{"formula": "Al3P2As", "sg": "#156", "xc": "GW (G₀W₀@PBEsol)", "calculated Eg (direct) [eV]": 3.209}
{"formula": "ordered Sn0.25Si0.75", "sg": "#42", "case": "biaxially strained by +1% in the (001) plane, cell otherwise fixed", "xc": "GFN1-xTB (tight binding)", "strain energy [meV/atom]": 2.662, "mean in-plane stress σ∥ (positive = tensile) [GPa]": 1.647}
{"formula": "rock-salt ScS", "sg": "Fm-3m", "case": "+3% biaxial strain in the (111) plane, other dimensions held", "xc": "PET-MAD-S 1.6 (machine-learned potential)", "lowest zone-center optical phonon frequency (negative if imaginary) [cm⁻¹]": 284.1}
{"formula": "AgK3Cl4", "sg": "#221", "xc": "PBEsol", "Debye temperature ΘD from the average sound velocity [K]": 217.3}
{"formula": "NiCoSi4", "sg": "#123", "xc": "PET-OMAD-S (machine-learned potential)", "transverse wave speed cT in a polycrystalline solid [km/s]": 3.965, "Debye temperature ΘD from the average sound velocity [K]": 565.8}
{"formula": "PdTiSi", "sg": "#129", "xc": "optB88-vdW", "D(E) averaged from about 0.2 eV below to about 0.2 eV above EF [states/eV per atom]": 0.724}
{"formula": "TaAlC2", "sg": "#166", "xc": "PBEsol", "D(E) averaged from about 0.2 eV below to about 0.2 eV above EF [states/eV per atom]": 0.158, "average Fermi velocity [10⁵ m/s]": 7.580, "GH [GPa]": 149.4, "E_Hill [GPa]": 376.4, "C11 [GPa]": 542.3, "C12 [GPa]": 133.9}
{"formula": "Nb2CN", "sg": "#123", "xc": "PBE", "volume per atom [Å^3/atom]": 11.0}